According to HSE, W-on-Ga substitutional defect near the amorphous Al2O3/amorphous InGa3Zn2O8 heterointerface (0.6 Å deep in the a-InGa3Zn2O8 layer measured from interface 1, bonded to 4 O) (remark: one site in one model) has a total spin moment in charge state +1 of 0.00 μ_B, a d_min of the W atom (bond to O, q = +1) of 1.719 Å and a partial charge of the tungsten atom from intrinsic atomic orbitals, charge state +1 of 1.40 e. According to HSE, a V_O–H pair near the orthorhombic Hf0.5Zr0.5O2(100)/amorphous SiO2 heterointerface (at a depth of 0.6 Å in amorphous SiO2 from interface 1) (remark: one site in one model; the passivant doesn't stay bonded at the defect) has a total spin moment in charge state 0 of 1 μ_B, a partial charge of the hydrogen atom from intrinsic atomic orbitals, charge state 0 of 0.03 e and a largest Hirshfeld-projected spin on any one atom, an H atom, charge state 0 of 0.68 μ_B. At the HSE level, carbon substituting for oxygen together with added fluorine near the amorphous SiO2/amorphous InGaZnO4 interface (at a depth of 4.0 Å in amorphous InGaZnO4 from interface 1) (remark: one site in one model) shows a total spin moment in charge state +3 of 0.00 μ_B. According to HSE, C on Si's site with added H near the interface of nitrided SiO2 on 4H-SiC(11-20) (0.9 Å from interface 1, 4H-SiC side) (remark: one site in one model; the passivant doesn't stay bonded at the defect) has a total spin moment in charge state 0 of 1 μ_B and a largest Hirshfeld-projected spin on any one atom, an C atom, charge state 0 of 0.52 μ_B. According to HSE, Si on Ga's site with added H near the interface of pseudomorphic Al0.25Ga0.75N on GaN(0001) (interface 1 (Al0.25Ga0.75N on Ga-polar GaN(0001)), 3.6 Å into the GaN) (remark: one site in one model; the passivant doesn't stay bonded at the defect) has a total spin moment in charge state +1 of 1 μ_B and a largest Hirshfeld-projected spin on any one atom, an H atom, charge state +1 of 0.34 μ_B. According to HSE, In on Al's site near the interface of amorphous Al2O3 on amorphous In3GaZn2O8 (0.3 Å into the amorphous Al2O3 from interface 1, at a site bonded to 4 O) (remark: one site in one model; a charge may be bound only by the small cell) has a total spin moment in charge state +1 of 1 μ_B, a d_min of the In atom (bond to O, q = +1) of 1.996 Å, a partial charge of the indium atom from intrinsic atomic orbitals, charge state +1 of 1.30 e and a largest Hirshfeld-projected spin on any one atom, an O atom, charge state +1 of 0.75 μ_B. At the HSE level, H interstitial (H_i) near the interface, o-Hf0.5Zr0.5O2(100) on a-Al2O3 (on the a-Al2O3 side, 3.6 Å from interface 1, bonds: 1 O at charge +1, 2 Al at charge -1) (remark: one site in one model) shows a total spin moment in charge state +1 of 0.00 μ_B, a d_min of the H atom (bond to O, q = +1) of 0.985 Å and a partial charge of the hydrogen atom from intrinsic atomic orbitals, charge state +1 of 0.39 e. According to HSE, an O vacancy with added 2 H near the interface of Al2O3 on GaN(0001) (2.7 Å into the amorphous Al2O3 from interface 1, the Ga face, (0001), of GaN against Al2O3) (remark: one site in one model) has a total spin moment in charge state 0 of 0.00 μ_B.